DFT results

Compound	Symmetry	Functional	Result	experiment
La4O4Te3	#38	HSE06	calculated smallest direct band-gap energy Eg,dir 1.54 eV; calculated E_gap with SO coupling 1.47 eV; calculated direct gap Eg,dir with spin-orbit coupling included 1.50 eV	-
Nb2MnIr5	#38	r²SCAN with spin–orbit coupling	magnetic anisotropy constant K 2.68 MJ/m³; magnetocrystalline anisotropy (MCA) 2.0 meV per magnetic atom	-
C14H6N4O7	P21	HSE06	calculated energy gap 2.50 eV	-
Au2SbF8	C2/m	r²SCAN+rVV10	daylight transmission at 10 nm thickness 94 %; width of the photon-energy range with hyperbolic dispersion 1.70 eV; average interband ε₂ between 800 and 2500 nm 0.10	-
Pd2Pt2Zn	Immm	r²SCAN	density of states at the Fermi energy including spin-orbit interaction 0.97 per eV per atom	-
MgRhCuAg	F-43m	r²SCAN	average Bader volume per Mg atom 5.2 Å3; average Bader volume per Rh atom 21.0 Å3; average Bader volume per Cu atom 12.8 Å3; average Bader volume per Ag atom 19.0 Å3	-
Fe2Rh5Ir2	#2	r²SCAN	DOS at EF 1.05 per eV per atom	-
ordered In0.5Al0.5F2	#123	r²SCAN	In 5s electron count per atom (filled states) 1.8; barycentre of the filled part of the In 5s band referenced to the valence band edge Ev -1.18 eV; In 5p electron count per atom (filled states) 0.5; barycentre of the filled part of the In 5p band referenced to the valence band edge Ev -3.72 eV; Al 3p electron count per atom (filled states) 0.5; barycentre of the filled part of the Al 3p band referenced to the valence band edge Ev -5.76 eV	-
Y2Ir4AlSi3	P-4m2	r²SCAN	plasma frequency ωp 3.98 eV; rms band velocity at the Fermi level 4.18 ×10⁵ m/s; figure of merit ρ0λ 14.4 ×10⁻¹⁶ Ω m²; lowest Drude plasma frequency 2.99 eV; plasma frequency along the direction where it is highest 4.39 eV; best-axis ρλ 12.4 ×10⁻¹⁶ Ω m²	-
Rb3Y3NbS8	#166	r²SCAN+rVV10	formation energy -1.93 eV per atom	-
ZrFe6Ga6	#71	r²SCAN	average Bader volume per Zr atom 14.6 Å3; average Bader volume per Fe atom 12.4 Å3; average Bader volume per Ga atom 15.3 Å3	-
Y3GaSi3	#44	r²SCAN	average Bader charge of Y 1.54 e; average Bader charge of Ga -0.79 e; average Bader charge of Si -1.27 e	-
platinum disulfide (PtS2)	#61	r²SCAN+rVV10	atomization energy per atom with SOC 4.24 eV per atom	PtS2 (P-3m1): cohesive energy = 4.25 eV per atom (heats of formation)
Rb2ZnGe	#63	r²SCAN with spin–orbit coupling	spin splitting of the valence band 0.00 meV; VB spin-splitting coefficient α 0.00 eV Å; conduction band spin-splitting energy 0.00 meV; linear spin-splitting coefficient of the conduction band 0.00 eV Å	-
Y4GeSeS2	#10	r²SCAN	bulk modulus B0 84 GPa	-
Hf2Al3	#83	r²SCAN	bulk modulus B0 114 GPa	-
Ti4VMn5	#123	r²SCAN	dip position in the reflection spectrum 550 nm; reflectance at the dip 46 %	-
MgMo4Ir5	#123	r²SCAN	nearest-neighbour bond length d(Mo–Ir) 2.67 Å; nearest-neighbour bond length d(Mg–Ir) 2.76 Å	-
Rb3Na2ReO6	#12	HSE06	calculated energy gap 3.64 eV	-
Ti4Ta3	#11	r²SCAN	average Bader charge of Ti 0.67 e; average Bader charge of Ta -0.89 e	-
NiAu2Sn2	I41/amd	r²SCAN	maximum ρλ over the transport axes 14.7 ×10⁻¹⁶ Ω m²	-
V2WO8	Cm	r²SCAN	nearest-neighbour bond length d(V–O) 1.58 Å; nearest-neighbour bond length d(W–O) 1.73 Å	-
ZrV5P3	P21/m	r²SCAN	maximum ρλ over the transport axes 60.4 ×10⁻¹⁶ Ω m²	-
MgCrSi2O6	#15	r²SCAN+U	average Bader volume per Mg atom 4.6 Å3; average Bader volume per Cr atom 11.4 Å3; average Bader volume per Si atom 2.8 Å3; average Bader volume per O atom 14.6 Å3	-